Calculated properties

With hybrid DFT (HSE06), we obtain for HfNi4Cd (F-43m) a lowest optical phonon frequency at Γ (imaginary shown as negative) of 107.5 cm^-1.
With PET-OMat-S (machine-learned potential), we obtain for Ir4La2GeSi3 (P-4m2, tetragonal) a lowest optical phonon frequency at Γ (imaginary shown as negative) of 69.02 cm^-1.
With DFT-PBEsol, we obtain for GaZnU (P6_3/mmc, hexagonal) a lowest optical phonon frequency at Γ (imaginary shown as negative) of -33.33 cm^-1.
Calculations on Al6Ni2Co3Rh (I4/mmm, tetragonal) with MACE-MPA-0 (machine-learned potential) yield a lowest optical phonon frequency at Γ (imaginary shown as negative) of 128.7 cm^-1.
With DFT-PBEsol, we obtain for USbAs (P4/nmm) a lowest optical phonon frequency at Γ (imaginary shown as negative) of 50.59 cm^-1.
Calculations on Sn3MgO4 (P4mm, tetragonal) with MACE-MPA-0+D3(BJ) (machine-learned potential) yield a lowest optical phonon frequency at Γ (imaginary shown as negative) of 32.97 cm^-1.
With MACE-MPA-0 (machine-learned potential), we obtain for NiCo4Fe5 (P4/mmm, tetragonal) a lowest optical phonon frequency at Γ (imaginary shown as negative) of 89.86 cm^-1.
Calculations on GaIn3P4 (Amm2, orthorhombic) (ε_biax = +2.25% in the (001) plane, all other strains zero) with DFT-PBEsol yield a lowest optical phonon frequency at Γ (imaginary shown as negative) of 54.56 cm^-1.